Simulation summary

V3SnO8 (space group Immm) / optB86b-vdW+U (remark: doubtful: it includes the strain energy of another functional's geometry) / energy of mixing from SnO2 and VO2 in the P42/mnm structure: -95.41 meV/atom
VSnO4 (space group I41md) / DFT (PBEsol) (remark: doubtful: the cell and its end members may not have kept one structure) / energy of mixing from SnO2 and VO2 in the P42/mnm structure: 76.30 meV/atom